tetragonal AuAg2Sn (space group P4/mmm) by DFT-r2SCAN => length of lattice vector a 4.153 Å, cell length c 4.383 Å
monoclinic Ba2HfTe4 (space group P21/m) by DFT-r2SCAN => length of lattice vector a 7.902 Å, unit-cell edge length b 7.836 Å, cell length c 9.737 Å
MgCd5Se2Te4 (space group P3m1), Br substituting for Te (site 3 of 4), 1 in 12 by DFT-r2SCAN => length of lattice vector a 4.552 Å, cell length c 22.20 Å, average distance from the dopant site to its 4 nearest neighbors 2.991 Å, volumetric strain based on volume per atom 1.153 %
B2 NiMn (space group Pm-3m), point defect Ge_Mn, site fraction 1/16 by DFT-r2SCAN => length of lattice vector a 2.918 Å, average distance from the dopant site to its 8 nearest neighbors 2.515 Å, volumetric strain based on volume per atom -0.089 %